Simulation summary

1. rhombohedral GeV8W in R-3m, #166, no spin: DFT-r2SCAN bulk modulus 205 GPa
2. monoclinic B4Co8FeIr3 in Pm, #6: DFT-r2SCAN bulk modulus 252 GPa
3. monoclinic As2FeRuV2 in P21/m, #11: DFT-r2SCAN bulk modulus 149 GPa
4. MnFeGeO4 in Pnma: r2SCAN+U+rVV10 bulk modulus 130 GPa